Calculated properties

According to DFT-HSE06, a complex of a C-on-O substitution and a Ga-on-Hf substitution (C_O–Ga_Hf) in hafnium zirconate (Pc, No. 7) (polar orthorhombic phase, Hf and Zr in alternate (001) planes, charge 0, spin 1/2, on the O site with 2 Hf and 1 Zr at a mean 2.11 Å, about C1 symmetry, nucleus: O with 1 C at 1.44 Å, 1 Hf at 2.11 Å and 2 Zr at 2.24 to 2.83 Å, 1.44 Å from the atom with the most spin) (remark: this charge is never the stable one) has a ¹⁷O isotropic hyperfine coupling constant of -5.90 MHz, an electron–nuclear dipolar coupling constant T for ¹⁷O (A∥ = A_iso + 2T) of -12.2 MHz, an electric quadrupole interaction constant eQV_zz/h of O-17 of -7.45 MHz, an electric field gradient asymmetry parameter of 0.67, an atomic spin population (Voronoi partitioning) of 0.071 electrons and a s-projected spin magnetization within the atom's PAW sphere of 0.001 electrons.

According to DD-PBE0 on HSE06 geometries, a Ru-on-Zn substitution (Ru_Zn) in wurtzite zinc(II) oxide (P6_3mc, No. 186) (charge 0, spin 2, about Cs symmetry, nucleus: O with 3 Zn at 1.95 to 1.96 Å and 1 Ru at 2.19 Å, 2.19 Å from the atom with the most spin, mean of 2 alike) has a ¹⁷O isotropic hyperfine coupling constant of -16.9 MHz, an electron–nuclear dipolar coupling constant T for ¹⁷O (A∥ = A_iso + 2T) of -2.40 MHz, an electric quadrupole interaction constant eQV_zz/h of O-17 of -0.86 MHz and an atomic spin population (Voronoi partitioning) of 0.126 electrons.

According to DFT-HSE06, a complex of a Si-on-Hf substitution and the H interstitial (Si_Hf–H_i) in ferroelectric orthorhombic hafnium dioxide (charge 0, spin 1/2, about C1 symmetry, nucleus: O with 1 Si at 1.64 Å and 2 Hf at 2.12 to 2.23 Å, 1.64 Å from the atom with the most spin) (remark: this charge is never the stable one; the electron may be partly the host's own) has a ¹⁷O isotropic hyperfine coupling constant of -25.7 MHz, an electron–nuclear dipolar coupling constant T for ¹⁷O (A∥ = A_iso + 2T) of -5.66 MHz, an electric quadrupole interaction constant eQV_zz/h of O-17 of 3.31 MHz, an electric field gradient asymmetry parameter of 0.74, an atomic spin population (Voronoi partitioning) of 0.032 electrons and a s-projected spin magnetization within the atom's PAW sphere of 0.003 electrons.

At the PBEsol on HSE06 geometries level, F on O's site next to Hf on Ge's site in α-quartz GeO2 (P3121) (charge 0, spin 1/2, about C1 symmetry, nucleus: O with 2 Ge at 1.74 to 1.77 Å, 1.77 Å from the atom with the most spin, the lower in isotropic coupling's size of 2 such) (remark: this charge is never the stable one) shows a ¹⁷O isotropic hyperfine coupling constant of -63.1 MHz, an electron–nuclear dipolar coupling constant T for ¹⁷O (A∥ = A_iso + 2T) of -10.6 MHz, an electric quadrupole interaction constant eQV_zz/h of O-17 of -7.51 MHz and an atomic spin population (Voronoi partitioning) of 0.069 electrons.

According to DFT-HSE06, Ga on Al's site next to Mg on Al's site in theta-Al2O3 (C2/m) (charge 0, spin 1/2, on the Al site with 4 O at a mean 1.77 Å and the Al site with 6 O at a mean 1.93 Å, about C1 symmetry, nucleus: O with 2 Al at 1.82 to 1.97 Å and 1 Mg at 2.13 Å, with the most spin) (remark: HSE06, which gave the structure, may spread the hole too far) has a ¹⁷O isotropic hyperfine coupling constant of -49.8 MHz, an electron–nuclear dipolar coupling constant T for ¹⁷O (A∥ = A_iso + 2T) of -121 MHz, an electric quadrupole interaction constant eQV_zz/h of O-17 of -13.8 MHz, an electric field gradient asymmetry parameter of 0.31, an atomic spin population (Voronoi partitioning) of 0.799 electrons and a s-projected spin magnetization within the atom's PAW sphere of 0.012 electrons.

According to DFT-HSE06, a complex of an In-on-Ga substitution and a Mg-on-Ga substitution (In_Ga–Mg_Ga) in beta-gallia (charge 0, spin 1/2, on the Ga site with 6 O at a mean 2.00 Å and the Ga site with 6 O at a mean 2.00 Å, about C1 symmetry, nucleus: O with 2 Ga at 1.80 to 1.82 Å and 1 Mg at 1.97 Å, 2.87 Å from the atom with the most spin) has a ¹⁷O isotropic hyperfine coupling constant of -4.96 MHz, an electron–nuclear dipolar coupling constant T for ¹⁷O (A∥ = A_iso + 2T) of -5.15 MHz, an electric quadrupole interaction constant eQV_zz/h of O-17 of 5.47 MHz, an electric field gradient asymmetry parameter of 0.62, an atomic spin population (Voronoi partitioning) of 0.028 electrons and a s-projected spin magnetization within the atom's PAW sphere of 0.001 electrons.

At the DD-PBE0 on HSE06 geometries level, a Tc-on-In substitution (Tc_In) in cubic indium sesquioxide (charge +1, spin 3/2, on the In site with 6 O at a mean 2.18 Å, about S6 symmetry, nucleus: O with 1 Tc at 2.04 Å and 3 In at 2.19 to 2.27 Å, 2.04 Å from the atom with the most spin, mean of 6 alike) shows a ¹⁷O isotropic hyperfine coupling constant of -0.17 MHz, an electron–nuclear dipolar coupling constant T for ¹⁷O (A∥ = A_iso + 2T) of 2.03 MHz, an electric quadrupole interaction constant eQV_zz/h of O-17 of -2.30 MHz and an atomic spin population (Voronoi partitioning) of 0.063 electrons.

According to r2SCAN on HSE06 geometries, a complex of a Ga-on-Zr substitution and a N-on-O substitution (Ga_Zr–N_O) in monoclinic zirconium oxide (P2_1/c, No. 14) (charge +1, spin 1/2, on the O site with 3 Zr at a mean 2.09 Å, about C1 symmetry, nucleus: O with 1 N at 1.38 Å and 3 Zr at 2.18 to 2.38 Å, 1.38 Å from the atom with the most spin) (remark: this charge is never the stable one; in a test radical the isotropic part was over 25% off the all-electron value) has a ¹⁷O isotropic hyperfine coupling constant of -25.7 MHz and an electron–nuclear dipolar coupling constant T for ¹⁷O (A∥ = A_iso + 2T) of -26.4 MHz.

According to DD-PBE0 on HSE06 geometries, a complex of a Hf-on-Si substitution and the Cu interstitial (Hf_Si–Cu_i) in alpha-quartz silicon dioxide (P3_221, No. 154) (charge +2, spin 1/2, about C1 symmetry, nucleus: O with 2 Si at 1.62 to 1.65 Å, 2.61 Å from the atom with the most spin) has a ¹⁷O isotropic hyperfine coupling constant of -7.43 MHz, an electron–nuclear dipolar coupling constant T for ¹⁷O (A∥ = A_iso + 2T) of -1.78 MHz, an electric quadrupole interaction constant eQV_zz/h of O-17 of -5.01 MHz and an atomic spin population (Voronoi partitioning) of 0.007 electrons.

According to r2SCAN on HSE06 geometries, a complex of a B-on-Mg substitution and a Li-on-Mg substitution (B_Mg–Li_Mg) in periclase (magnesia) (charge +1, spin 1/2, about Cs symmetry, nucleus: O with 5 Mg at 2.13 to 2.20 Å, with the most spin) (remark: HSE06, which gave the structure, may spread the hole too far; in a test radical the isotropic part was over 25% off the all-electron value) has a ¹⁷O isotropic hyperfine coupling constant of -64.9 MHz and an electron–nuclear dipolar coupling constant T for ¹⁷O (A∥ = A_iso + 2T) of -82.5 MHz.

According to DFT-HSE06, a complex of a Ca-on-Y substitution and a Si-on-Y substitution (Ca_Y–Si_Y) in C-type yttrium(III) oxide (charge -1, spin 1/2, on the Y site with 6 O at a mean 2.28 Å and the Y site with 6 O at a mean 2.28 Å, about C1 symmetry, nucleus: O with 1 Si at 1.66 Å and 3 Y at 2.52 to 2.68 Å, 2.66 Å from the atom with the most spin) (remark: this charge is never the stable one) has a ¹⁷O isotropic hyperfine coupling constant of -33.5 MHz, an electron–nuclear dipolar coupling constant T for ¹⁷O (A∥ = A_iso + 2T) of -1.86 MHz, an electric quadrupole interaction constant eQV_zz/h of O-17 of -4.01 MHz, an electric field gradient asymmetry parameter of 0.29, an atomic spin population (Voronoi partitioning) of 0.050 electrons and a s-projected spin magnetization within the atom's PAW sphere of 0.004 electrons.

At the DD-PBE0 on HSE06 geometries level, a Co-on-Ti substitution (Co_Ti) in anatase (titania) (charge 0, spin 1/2, about C2v symmetry, nucleus: O with 2 Ti at 1.90 to 1.98 Å and 1 Co at 1.91 Å, 1.91 Å from the atom with the most spin, mean of 2 alike) (remark: a lower, rearranged state exists) shows a ¹⁷O isotropic hyperfine coupling constant of 1.99 MHz, an electron–nuclear dipolar coupling constant T for ¹⁷O (A∥ = A_iso + 2T) of 3.18 MHz, an electric quadrupole interaction constant eQV_zz/h of O-17 of -4.91 MHz and an atomic spin population (Voronoi partitioning) of -0.028 electrons.